Simulation summary

B1 magnesium oxide, V_Mg^×, 54-atom host supercell, O-rich regime
functional: MACE-MPA-0 (machine-learned potential)
remark: doubtful: it includes the strain energy of another functional's geometry
formation energy: -0.28 eV